rutile GeO2 (P42/mnm), complex formed by N on the O site and a vacant O site, charge 0, spin 1/2, about C2v symmetry, nucleus: Ge with 5 O at 1.83 to 1.87 Å, with the most spin
functional: HSE06
remark: this charge is never the stable one; the isotropic part lacks core polarization
principal ⁷³Ge hyperfine value (smallest in size): -143 MHz
principal ⁷³Ge hyperfine value (middle in size): -143 MHz
principal ⁷³Ge hyperfine value (largest in size): -159 MHz

diamond-cubic Ge (Fd-3m), Pt on Ge's site, at the measured lattice, charge -1, spin 1/2, about Cs symmetry, nucleus: Ge with 4 Ge at 2.45 Å, 6.26 Å from the atom with the most spin, mean of 2 alike
functional: HSE06
remark: sensitive to the k-mesh; rough, as it's sensitive to the k-mesh; the isotropic part lacks core polarization
principal ⁷³Ge hyperfine value (smallest in size): -5.46 MHz
principal ⁷³Ge hyperfine value (middle in size): -5.55 MHz
principal ⁷³Ge hyperfine value (largest in size): -7.46 MHz